First-principles data

beta-RbSiH$_{3}$, neutral Rb$_{\mathrm{i}}$ defect, 30-atom supercell / hybrid DFT (HSE06) / computed widest gap near the Fermi level: 2.672 eV / computed gap between filled and empty levels: 0.000 eV
CuAlTe$_{2}$ (copper aluminum telluride), neutral V$_{\mathrm{Cu}}$ defect in a sheet, 36-atom supercell / DFT (r2SCAN) / height between the outermost atoms: 3.438 Å / mean outward shift of the defect site's first shell of neighbours: -0.022 Å / largest shift of a host atom: 0.317 Å
intermetallic Co$_{2}$PtNi$_{2}$(110) surface in I4/mmm, film thickness 3.6 Å / HSE03 (remark: doubtful: the cells may be in different spin or electronic states, so their differences needn't come from the stated change) / density of states within about 0.2 eV of the Fermi level: 0.320 states/eV per atom / spin polarisation near the Fermi level: -16.17 % / largest spin moment on one atom: 2.211 μB
NaP in P212121, (001) surface, 10.0 Å film / DFT (r2SCAN) / surface energy: 0.4 J/m2